First-principles data

MACE-MPA-0+D3(BJ) (machine-learned potential) gives tetragonal ZnCaO₂ in P4̄m2 (ε_biax = -1.5% in the (001) plane) a strain energy per atom of 2.044 meV atom⁻¹ and an average of the two in-plane principal stresses (tension taken as positive) of -1.690 GPa.
DFT (r2SCAN) gives TiAl in P-6m2 (-0.8% biaxial strain in the (11-20) plane) (remark: without LO-TO splitting) a top zone-centre optical mode of 361 cm-1.
DFT-PBEsol predicts that orthorhombic PbAg₂GeTe₄ in Ama2 (remark: doubtful: the gap is so narrow that the bands may be inverted) has an average electron effective mass of 0.28 m₀.
DFT (LDA) gives rhombohedral MoWS₄ in R3m a mh* (harmonic average over directions) of 0.640 m₀.